First-principles data

r2SCAN+D4 run on HfZrSe₂S₄ [Pm, no. 6] finished: total magnetic moment per atom = 0.0 μ_B/atom
r2SCAN+rVV10 run on NaCaYSe3 [Imm2] finished: total magnetic moment per atom = 0.0 μ_B/atom
DFT-r2SCAN run on Nowotny–Juza lithium zinc phosphide finished: total magnetic moment per atom = 0.0 μ_B/atom
DFT-r2SCAN run on chalcopyrite zinc germanium diphosphide [I-42d, no. 122] finished: total magnetic moment per atom = 0.0 μ_B/atom
rev-vdW-DF2 run on Sr₂Pb₂Ti₃O₁₀ [Imm2, no. 44] finished: total magnetic moment per atom = 0.0 μ_B/atom
DFT-r2SCAN run on Gd₃Rh₂B₂N₃ [I4/mmm, no. 139] (remark: the magnetic order is undecided) finished: total magnetic moment per atom = 0.0 μ_B/atom
DFT-r2SCAN run on SrBC₃N₃ [R-3c, no. 167] finished: total magnetic moment per atom = 0.0 μ_B/atom
DFT-HSE06 run on BaPtSe [Cmcm, no. 63] finished: total magnetic moment per atom = 0.0 μ_B/atom
DFT-r2SCAN run on MgPtSn [R-3m, no. 166] finished: total magnetic moment per atom = 0.0 μ_B/atom
DFT-PBEsol run on ScSn₄ [Cmcm, no. 63] finished: total magnetic moment per atom = 0.0 μ_B/atom
DFT-r2SCAN run on TiCuAl [Imma, no. 74] finished: total magnetic moment per atom = 0.4 μ_B/atom
rev-vdW-DF2 run on Hf₂PtSi [Amm2, no. 38] finished: total magnetic moment per atom = 0.0 μ_B/atom
DFT-r2SCAN run on ScCd₃ [P6₃/mmc, no. 194] finished: total magnetic moment per atom = 0.0 μ_B/atom
DFT-PBEsol run on NbOs [P4/mmm, no. 123] finished: total magnetic moment per atom = 0.0 μ_B/atom
DFT (LDA) run on CaGeN₂ [I-42d, no. 122] finished: total magnetic moment per atom = 0.0 μ_B/atom
DFT-PBEsol run on NaPtP [P-6m2, no. 187] finished: total magnetic moment per atom = 0.0 μ_B/atom
DFT-r2SCAN run on LaBeSi₃ [I4mm, no. 107] finished: total magnetic moment per atom = 0.0 μ_B/atom
DFT-r2SCAN run on Li9Zn2P2F7 [P4/nmm] finished: total magnetic moment per atom = 0.0 μ_B/atom
DFT-PBEsol run on Ta5Mo2B4C4 [Immm] finished: total magnetic moment per atom = 0.0 μ_B/atom
r2SCAN+rVV10 run on LuTaCN [P4/nmm, no. 129] finished: total magnetic moment per atom = 0.0 μ_B/atom
DFT-r2SCAN run on Li₂Ge [Cmcm, no. 63] finished: total magnetic moment per atom = 0.0 μ_B/atom
DFT-r2SCAN run on Ba₂YVO₆ [Amm2, no. 38] finished: total magnetic moment per atom = 0.0 μ_B/atom
DFT-r2SCAN run on Ho2ZnTiO6 [Pmc21] (remark: 4f moments left out) finished: total magnetic moment per atom = 0.0 μ_B/atom
r2SCAN+rVV10 run on SrAg₂As₂ [I4/mmm, no. 139] finished: total magnetic moment per atom = 0.0 μ_B/atom
DFT-PBE run on Ti₂NiH₄ [I4/mmm, no. 139] finished: total magnetic moment per atom = 0.0 μ_B/atom
DFT-r2SCAN run on Ti2MoZnC2 [P-3m1] finished: total magnetic moment per atom = 0.0 μ_B/atom
DFT-r2SCAN run on TlHCO₂ (thallous formate) [C2/c, no. 15] finished: total magnetic moment per atom = 0.0 μ_B/atom
DFT-r2SCAN run on SrCaRh₂Si₄ [Amm2, no. 38] finished: total magnetic moment per atom = 0.0 μ_B/atom
DFT-r2SCAN run on NaSn₂As₂ [R-3m, no. 166] finished: total magnetic moment per atom = 0.0 μ_B/atom
r2SCAN+rVV10 run on CsCdBr₃ (cesium cadmium tribromide) [P6₃/mmc, no. 194] finished: total magnetic moment per atom = 0.0 μ_B/atom
DFT-PBEsol run on LiCaHg [P-6m2, no. 187] finished: total magnetic moment per atom = 0.0 μ_B/atom
r2SCAN+rVV10 run on Rb3Li2Zn2Te7 [C2/m] finished: total magnetic moment per atom = 0.0 μ_B/atom